Zr3CP [Cmcm], (100) surface, 3.4 Å film
functional: vdW-DF3-opt2
WF: 3.3 eV

Cd3HgSe2Te2 [No. 38], P(Te) center, 1 out of 8
functional: r2SCAN meta-GGA
cell length a: 4.444 Å
unit-cell parameter b: 8.957 Å
length of lattice vector c: 12.61 Å
mean dopant-site bond length (CN = 4): 2.500 Å
ΔV/V (per-atom volumes): -2.185 %

YCu6Ge2 [No. 123], neutral H(i) center, 36 atoms per supercell
functional: GGA-PBEsol
D(E) averaged from about 0.4 eV below to about 0.4 eV above E_F: 0.301 states/eV per atom

Pt3B2 [No. 167]
functional: r2SCAN meta-GGA
D(E) averaged from about 0.4 eV below to about 0.4 eV above E_F: 0.145 states/eV per atom

MnRu2RhGa2 [No. 12]
functional: SevenNet-l3i5 (machine-learned potential)
remark: not the ground state
mean atomic volume: 14 Å³/atom

Pb3TeSeBr2 [No. 2]
functional: HSE06 hybrid DFT
remark: doubtful: it includes the strain energy of another functional's geometry
energy of mixing ΔE_mix (reference states: Pb3Te2Br2 and Pb3Se2Br2, both in space group C2/m): 9.008 meV/atom

GeBrAt [No. 156], neutral V(At) center, 27 atoms per supercell
functional: r²SCAN+rVV10
average outward displacement of the defect's nearest neighbors: -0.207 Å
largest atomic shift in the host crystal: 0.370 Å

Mg2Pb4S5Se [No. 25]
functional: HSE06 hybrid DFT
cell length a: 3.995 Å
unit-cell parameter b: 5.869 Å
length of lattice vector c: 12.39 Å

GeSi7C7Sn [No. 156], Al(Si) center (site 4 of 7), 1 out of 21
functional: DFT-LDA
D(E) averaged from about 0.4 eV below to about 0.4 eV above E_F: 0.080 states/eV per atom

YCoSn (100) surface [No. 62], film thickness 3.6 Å
functional: MACE-MPA-0 (machine-learned potential)
specific surface energy: 1.1 J/m^2

Ga3AlPAs3 (11-20) surface [No. 156], film thickness 4.0 Å
functional: r²SCAN+D4
specific surface energy: 0.7 J/m^2

Ca4Cu3Al [No. 25], Pt(Cu) center (site 1 of 3), 1 out of 12
functional: r2SCAN meta-GGA
cell length a: 4.177 Å
unit-cell parameter b: 4.329 Å
length of lattice vector c: 10.96 Å
mean dopant-site bond length (CN = 2): 2.570 Å
ΔV/V (per-atom volumes): -0.331 %

Rb2ReBr6 [Fm-3m], neutral Re vacancy, 36-atom cell
functional: HSE06 hybrid DFT
remark: not the ground state; doubtful
calculated largest energy gap near the Fermi level: 0.945 eV
calculated E_gap (HOMO-LUMO): 0.945 eV

CdHg2Zn2Se5 (100) surface [No. 119], film thickness 4.2 Å
functional: HISS
electron affinity (EA): 3.6 eV

Y8SiAs4S3 [No. 166], neutral V(As) center (site 1 of 2), 32-atom supercell, referenced to the pure elements
functional: GGA-PBEsol
E_f: 3.5 eV

RuO2 [Pa-3], As substituting for O, 1 in 16
functional: r²SCAN+rVV10
remark: doubtful: it includes the strain energy of another functional's geometry
substitutional energy: 4.6 eV

Tl2Pb2Se3 [No. 2], Bi(Pb) center, 1 out of 8
functional: GGA-PBEsol
calculated E_gap (HOMO-LUMO): 0.000 eV

SrPb3Zr4Se12 [No. 6]
functional: r2SCAN meta-GGA
remark: doubtful: the cell and its end members may not have kept one structure
energy of mixing ΔE_mix (reference states: SrZrSe3 and PbZrSe3, both in space group Pnma): 13.49 meV/atom

Ti3AuAl2 [No. 123], neutral Ti(Au) center, 24 atoms per supercell
functional: r2SCAN meta-GGA
D(E) averaged from about 0.4 eV below to about 0.4 eV above E_F: 0.955 states/eV per atom

TaRh [No. 11], Zr(Ta) center, 1 out of 16
functional: HSE06 hybrid DFT
D(E) averaged from about 0.4 eV below to about 0.4 eV above E_F: 0.534 states/eV per atom

BaSrTe2 [R3m], (11-20) surface, 11.7 Å film
functional: HISS
calculated minimum direct energy gap: 2.815 eV

Mg2FeCo3 [R-3m], neutral Fe vacancy, 24-atom cell, from the pure elements
functional: r²SCAN+rVV10
E_f: 1.5 eV

Zr3WN6 [Cmc21], Nb substituting for W, 1 in 4
functional: HSE06 hybrid DFT
remark: doubtful: it includes the strain energy of another functional's geometry
substitutional energy: 0.6 eV

KBaHgSb [No. 216], neutral Ba(K) center, 32 atoms per supercell
functional: r2SCAN meta-GGA
calculated largest energy gap near the Fermi level: 1.061 eV
calculated E_gap (HOMO-LUMO): 0.000 eV

CoPTe (110) surface [No. 14], film thickness 12.2 Å
functional: GGA-PBEsol
specific surface energy: 1.3 J/m^2

Cd7ZnS8 [No. 44], neutral Li(i) center, 32 atoms per supercell
functional: GGA-PBEsol
calculated E_gap (HOMO-LUMO): 0.000 eV

Ti5Ge2Si [No. 69], Bi(Si) center, 1 out of 4
functional: r²SCAN+SOC
D(E) averaged from about 0.4 eV below to about 0.4 eV above E_F: 0.998 states/eV per atom

ZrTiSn, (001)-cut slab, thickness: approx. 8 Å, indexing: ordered cell, substitution: Pb for outermost Sn
functional: PBEsol+SOC
D(E) averaged from about 0.2 eV below to about 0.2 eV above E_F: 1.465 states/eV per atom

Sn3GeS3Se5 [No. 156], Nb(Sn) center (site 2 of 3), 1 out of 12
functional: GGA-PBEsol
remark: doubtful: it includes the strain energy of another functional's geometry
substitutional energy: -1.6 eV

AgTaF6 (silver hexafluorotantalate) [No. 132], Sn(Ta) center, 1 out of 4
functional: r2SCAN meta-GGA
cell length a: 4.971 Å
length of lattice vector c: 9.206 Å
mean dopant-site bond length (CN = 6): 1.991 Å
ΔV/V (per-atom volumes): -2.915 %

PdAgF4 (100) surface [No. 12], film thickness 3.6 Å
functional: HSE06 hybrid DFT
D(E) averaged from about 0.2 eV below to about 0.2 eV above E_F: 0.114 states/eV per atom

ZrSn4S10 [C2/m], sheet, 1 layer
functional: r²SCAN+D3(BJ)
orientationally averaged effective hole mass (harmonic average): 0.387 m₀